Relaxed structures from a DFT study of these cases:
- the reaction ZrBr2* + F* + HBr(g) → ZrBr3* + HF(g) at a top Zr atom (originally bonded to 6 F) on amorphous ZrF4
- the reaction ZrBr3* + F* → Zr vacancy + ZrFBr3(g) at a top Zr atom (originally bonded to 6 F) on amorphous ZrF4
- the reaction Zr* + 4 F* → Zr vacancy + ZrF4(g) at a top Zr atom (originally bonded to 6 F) on amorphous ZrF4
- the reaction Zr* + 4 F* + 3 HBr(g) → Zr vacancy + ZrFBr3(g) + 3 HF(g) at a top Zr atom (originally bonded to 6 F) on amorphous ZrF4
- the reaction ZrBr2* + F* + SiBr4(g) → ZrBr3* + SiFBr3(g) at a top Zr atom (originally bonded to 6 F) on amorphous ZrF4
- the reaction Zr* + 4 F* + 3 SiBr4(g) → Zr vacancy + ZrFBr3(g) + 3 SiFBr3(g) at a top Zr atom (originally bonded to 6 F) on amorphous ZrF4
- a top Zr atom (originally bonded to 6 F) carrying 2 Br (the surface has 2 F fewer) on amorphous ZrF4
- a top Zr atom (originally bonded to 6 F) carrying 3 Br (the surface has 3 F fewer) on amorphous ZrF4

They can include metastable forms and reference structures, such as a clean host or a free molecule. Learned potentials proposed many of the starting structures, and made any amorphous part.

A slab (Br3F81Zr21), relaxed in r2SCAN+rVV10 with the first 29 atoms held:
105
Lattice="11.8 0 0 0 11.8 0 0 0 32.5" pbc="T T F"
F 5.17 3.667 6
F 0.532 4.225 6.299
F 5.885 0.834 6.603
F 3.021 1.759 6.646
F 0.841 9.251 6.901
F 9.832 0.775 7.142
Zr 4.769 2.257 7.186
F 8.232 7.753 7.41
F 10.081 3.403 7.685
F 5.358 6.38 7.696
F 0.776 6.566 7.722
Zr 11.765 4.638 8.037
F 10.121 5.927 7.964
F 6.467 2.883 8.49
F 3.026 7.664 8.563
Zr 1.106 8.451 8.568
F 0.235 2.608 8.72
F 3.941 3.478 8.74
F 10.767 8.273 8.673
F 2.725 10.107 8.707
Zr 10.246 1.605 8.767
F 4.37 0.72 8.857
F 1.751 4.505 8.991
F 11.655 0.06 9.06
Zr 8.93 7.241 9.077
F 4.989 9.115 9.229
Zr 4.928 7.051 9.395
F 8.822 0.213 9.552
F 8.221 5.291 9.582
F 6.928 7.449 9.732
F 8.901 2.828 9.781
F 8.546 9.283 9.772
Zr 4.122 10.9 9.956
F 6.296 10.954 10.033
F 11.205 4.901 10.106
F 5.758 5.203 10.107
F 0.649 9.703 10.094
F 3.411 5.94 10.155
Zr 7.024 3.524 10.315
F 0.822 7.116 10.258
F 2.225 11.681 10.548
Zr 3.129 3.934 10.578
F 10.862 1.407 10.845
F 2.177 2.33 10.893
F 5.017 3.03 10.869
F 10.015 7.047 10.869
F 7.043 1.678 11.002
Zr 8.095 10.831 11.081
Zr 0.272 11.546 11.119
F 10.274 10.585 11.154
F 3.515 9.539 11.379
F 4.961 7.51 11.485
F 4.47 0.277 11.583
F 1.465 4.778 11.557
Zr 11.693 6.11 11.84
F 7.688 4.085 12.133
F 2.433 7.302 12.312
F 8.241 9.23 12.327
F 8.872 0.373 12.375
F 3.876 4.613 12.379
F 10.106 5.044 12.543
F 0.817 10.229 12.547
F 6.564 11.086 12.489
F 0.681 1.007 12.689
F 11.614 7.923 12.738
F 8.137 6.695 13.001
Zr 3.896 8.307 13.113
F 5.092 2.524 13.524
F 4.414 10.267 13.601
Zr 5.199 0.467 13.663
F 0.529 5.629 13.719
F 5.973 8.318 13.655
F 3.126 0.798 13.772
F 9.198 2.64 13.859
F 6.216 5.015 13.895
F 10.553 10.895 13.89
Zr 8.382 4.786 14.029
F 4.173 6.55 14.144
F 7.122 1.099 14.157
F 2.736 3.183 14.206
F 2.331 8.939 14.282
Zr 7.937 8.37 14.368
Zr 9.169 0.635 14.515
Zr 4.344 4.393 14.458
F 9.954 8.454 14.528
Zr 0.179 9.365 14.495
F 8.187 10.516 14.538
Zr 1.354 1.542 14.706
F 0.436 3.372 14.738
F 1.189 11.245 14.841
F 10.139 5.062 15.034
F 11.099 1.203 15.054
F 8.07 6.484 15.298
F 0.532 7.505 15.255
F 5.08 0.135 15.495
F 7.773 3.857 15.544
F 5.1 3.544 15.94
Zr 0.153 5.348 15.93
F 7.114 8.716 16.021
F 11.442 9.82 16.233
F 8.771 0.707 16.331
F 2.2 1.498 16.367
Br 2.779 5.447 16.47
Br 11.71 3.485 17.621
Br 10.856 6.791 17.661

A slab (Br3F81Zr21), relaxed in r2SCAN+rVV10 with the first 29 atoms held:
105
Lattice="11.8 0 0 0 11.8 0 0 0 32.5" pbc="T T F"
F 5.17 3.667 6
F 0.532 4.225 6.299
F 5.885 0.834 6.603
F 3.021 1.759 6.646
F 0.841 9.251 6.901
F 9.832 0.775 7.142
Zr 4.769 2.257 7.186
F 8.232 7.753 7.41
F 10.081 3.403 7.685
F 5.358 6.38 7.696
F 0.776 6.566 7.722
Zr 11.765 4.638 8.037
F 10.121 5.927 7.964
F 6.467 2.883 8.49
F 3.026 7.664 8.563
Zr 1.106 8.451 8.568
F 0.235 2.608 8.72
F 3.941 3.478 8.74
F 10.767 8.273 8.673
F 2.725 10.107 8.707
Zr 10.246 1.605 8.767
F 4.37 0.72 8.857
F 1.751 4.505 8.991
F 11.655 0.06 9.06
Zr 8.93 7.241 9.077
F 4.989 9.115 9.229
Zr 4.928 7.051 9.395
F 8.822 0.213 9.552
F 8.221 5.291 9.582
F 6.929 7.455 9.729
F 8.539 9.283 9.723
F 8.894 2.816 9.783
Zr 4.121 10.897 9.955
F 6.302 10.953 10.025
F 11.174 4.922 10.081
F 5.781 5.217 10.109
F 0.649 9.704 10.082
F 3.431 5.909 10.172
Zr 7.024 3.533 10.329
F 0.822 7.119 10.255
Zr 3.091 3.912 10.579
F 2.235 11.665 10.558
F 2.126 2.304 10.826
F 10.875 1.407 10.86
F 5.001 3.079 10.906
F 10.008 7.088 10.89
F 7.001 1.687 11.01
F 10.273 10.565 11.07
Zr 8.102 10.81 11.053
Zr 0.27 11.54 11.129
F 3.558 9.54 11.394
F 1.398 4.76 11.536
F 4.965 7.487 11.485
F 4.519 0.284 11.575
Zr 11.664 6.115 11.809
F 7.746 4.065 12.132
F 8.844 0.386 12.324
F 2.495 7.234 12.272
F 8.272 9.198 12.273
F 3.672 4.416 12.49
F 10.117 4.996 12.482
F 0.932 10.179 12.492
F 6.568 11.013 12.498
F 0.753 0.95 12.704
F 11.676 7.953 12.747
F 8.152 6.676 12.983
Zr 3.895 8.268 13.128
Zr 5.253 0.434 13.641
F 3.159 0.759 13.64
F 6.011 8.385 13.562
F 10.654 10.957 13.551
F 5.148 2.515 13.666
F 0.458 5.735 13.697
F 4.365 10.248 13.661
F 6.213 4.951 13.844
F 9.262 2.625 13.866
Zr 8.443 4.811 14.05
F 7.165 1.037 14.152
F 4.299 6.598 14.206
Zr 7.931 8.373 14.316
F 2.227 8.757 14.259
F 9.959 8.453 14.386
Zr 0.116 9.431 14.375
Zr 9.263 0.629 14.46
F 0.719 3.239 14.46
Zr 4.347 4.38 14.537
F 8.328 10.509 14.472
Zr 1.515 1.352 14.77
F 1.352 11.078 14.797
F 11.219 1.128 14.944
F 2.48 5.122 14.875
F 3.114 2.749 15.049
F 10.205 5.24 14.966
F 8.037 6.521 15.291
F 5.02 0.183 15.48
F 7.774 3.849 15.52
Zr 0.475 4.916 15.752
F 7.103 8.801 15.949
F 11.067 10.22 15.893
F 8.846 0.704 16.269
F 5.016 4.462 16.272
Br 0.336 7.523 16.347
F 1.68 1.169 16.615
Br 10.795 3.411 17.143
Br 2.017 4.836 17.754

A slab (Br3F81Zr21), relaxed in r2SCAN+rVV10 with the first 29 atoms held:
105
Lattice="11.8 0 0 0 11.8 0 0 0 32.5" pbc="T T F"
F 5.17 3.667 6
F 0.532 4.225 6.299
F 5.885 0.834 6.603
F 3.021 1.759 6.646
F 0.841 9.251 6.901
F 9.832 0.775 7.142
Zr 4.769 2.257 7.186
F 8.232 7.753 7.41
F 10.081 3.403 7.685
F 5.358 6.38 7.696
F 0.776 6.566 7.722
Zr 11.765 4.638 8.037
F 10.121 5.927 7.964
F 6.467 2.883 8.49
F 3.026 7.664 8.563
Zr 1.106 8.451 8.568
F 0.235 2.608 8.72
F 3.941 3.478 8.74
F 10.767 8.273 8.673
F 2.725 10.107 8.707
Zr 10.246 1.605 8.767
F 4.37 0.72 8.857
F 1.751 4.505 8.991
F 11.655 0.06 9.06
Zr 8.93 7.241 9.077
F 4.989 9.115 9.229
Zr 4.928 7.051 9.395
F 8.822 0.213 9.552
F 8.221 5.291 9.582
F 6.93 7.462 9.728
F 8.894 2.818 9.785
F 8.553 9.287 9.753
Zr 4.13 10.896 9.95
F 6.312 10.947 10.025
F 11.177 4.936 10.087
F 5.776 5.224 10.102
F 0.653 9.694 10.096
F 3.435 5.928 10.188
Zr 7.027 3.545 10.339
F 0.823 7.145 10.26
Zr 3.09 3.923 10.592
F 2.251 11.665 10.553
F 10.865 1.392 10.842
F 2.113 2.32 10.809
F 5.003 3.083 10.907
F 9.997 7.102 10.883
F 7.023 1.707 11.051
Zr 8.101 10.815 11.069
Zr 0.278 11.523 11.085
F 10.281 10.565 11.16
F 3.573 9.564 11.411
F 4.536 0.306 11.548
F 1.438 4.863 11.501
F 4.971 7.51 11.501
Zr 11.66 6.141 11.824
F 7.681 4.152 12.138
F 2.483 7.316 12.348
F 8.28 9.228 12.323
F 8.873 0.373 12.35
F 3.69 4.437 12.501
F 10.081 5.065 12.495
F 0.877 10.218 12.543
F 6.58 11.073 12.496
F 0.707 0.886 12.646
F 11.642 7.97 12.735
F 8.12 6.698 13.038
Zr 3.941 8.302 13.154
F 3.123 0.862 13.527
F 1.121 3.163 13.485
Zr 5.204 0.484 13.622
F 6.03 8.39 13.625
F 4.412 10.298 13.645
F 5.154 2.564 13.66
F 0.435 5.716 13.713
F 9.08 2.653 13.797
F 10.621 10.954 13.877
F 6.215 4.979 13.972
Zr 8.48 4.787 14.101
F 7.117 1.032 14.23
F 4.246 6.61 14.234
F 2.32 8.951 14.309
Zr 7.987 8.369 14.364
Zr 9.197 0.669 14.465
Zr 1.438 1.623 14.538
F 10.007 8.542 14.517
Zr 0.211 9.446 14.452
F 8.256 10.529 14.541
Zr 4.326 4.387 14.57
F 11.126 1.423 14.697
F 2.433 5.029 14.924
F 1.273 11.376 14.877
F 10.31 4.846 14.987
F 3.17 2.672 15.139
F 8.298 6.517 15.329
F 0.444 7.581 15.315
F 4.898 0.265 15.458
F 7.809 3.875 15.608
Zr 0.507 5.59 15.92
F 7.127 8.695 16.001
F 11.536 9.913 16.209
F 9.002 0.745 16.317
F 4.936 4.436 16.328
Br 0.693 2.957 16.791
Br 2.289 6.359 17.537
Br 10.611 6.04 17.7

A slab (Br3F81Zr21), relaxed in r2SCAN+rVV10 with the first 29 atoms held:
105
Lattice="11.8 0 0 0 11.8 0 0 0 32.5" pbc="T T F"
F 5.17 3.667 6
F 0.532 4.225 6.299
F 5.885 0.834 6.603
F 3.021 1.759 6.646
F 0.841 9.251 6.901
F 9.832 0.775 7.142
Zr 4.769 2.257 7.186
F 8.232 7.753 7.41
F 10.081 3.403 7.685
F 5.358 6.38 7.696
F 0.776 6.566 7.722
Zr 11.765 4.638 8.037
F 10.121 5.927 7.964
F 6.467 2.883 8.49
F 3.026 7.664 8.563
Zr 1.106 8.451 8.568
F 0.235 2.608 8.72
F 3.941 3.478 8.74
F 10.767 8.273 8.673
F 2.725 10.107 8.707
Zr 10.246 1.605 8.767
F 4.37 0.72 8.857
F 1.751 4.505 8.991
F 11.655 0.06 9.06
Zr 8.93 7.241 9.077
F 4.989 9.115 9.229
Zr 4.928 7.051 9.395
F 8.822 0.213 9.552
F 8.221 5.291 9.582
F 8.469 9.281 9.637
F 8.905 2.823 9.794
F 6.928 7.423 9.755
Zr 4.084 10.91 9.977
F 6.265 10.988 10.016
F 11.228 4.934 10.108
F 5.749 5.181 10.098
F 3.398 5.93 10.107
F 0.65 9.672 10.114
F 0.85 7.107 10.244
Zr 7.024 3.521 10.336
F 2.189 11.66 10.525
Zr 3.13 3.932 10.563
F 2.172 2.325 10.755
F 10.868 1.369 10.882
F 5.002 3.013 10.892
F 10.044 7.078 10.892
F 10.221 10.47 10.908
F 7.022 1.676 11.004
Zr 8.077 10.788 11.004
Zr 0.212 11.474 11.146
F 3.551 9.485 11.367
F 4.949 7.443 11.503
F 1.455 4.755 11.613
F 4.436 0.238 11.66
Zr 11.729 6.141 11.827
F 7.72 4.07 12.156
F 8.185 9.118 12.171
F 8.848 0.336 12.286
F 3.943 4.706 12.302
F 2.449 7.209 12.281
F 10.204 5.004 12.526
F 1.178 10.208 12.489
F 6.554 10.981 12.468
F 0.943 1.003 12.573
F 11.758 8.066 12.653
F 8.153 6.593 12.964
Zr 3.871 8.24 13.121
F 10.89 11.098 13.099
F 5.169 2.44 13.644
F 5.99 8.289 13.61
F 4.376 10.171 13.63
Zr 5.322 0.363 13.694
F 2.774 2.954 13.744
F 0.512 5.891 13.764
F 9.25 2.636 13.869
F 6.222 4.913 13.995
F 3.289 0.613 14.065
F 7.237 1.048 14.086
Zr 8.495 4.752 14.077
F 9.975 8.514 14.149
F 4.224 6.555 14.23
Zr 7.948 8.327 14.235
Zr 0.117 9.542 14.231
F 2.204 8.777 14.266
F 8.34 10.5 14.297
Zr 9.291 0.553 14.445
Zr 4.286 4.342 14.353
Zr 1.477 1.508 14.567
F 0.562 3.389 14.636
F 11.221 1.23 14.783
F 1.218 11.189 14.868
F 10.243 5.273 15.006
F 2.488 5.024 15.067
F 8.1 6.532 15.272
F 10.638 10.601 15.395
F 5.418 11.65 15.487
F 7.876 3.889 15.621
Zr 0.467 5.093 15.856
F 7.266 8.843 15.91
F 4.649 3.637 16.047
F 8.831 0.79 16.225
F 2.045 1.736 16.338
Br 0.133 7.849 16.314
Br 10.889 3.581 17.333
Br 1.925 5.424 17.898
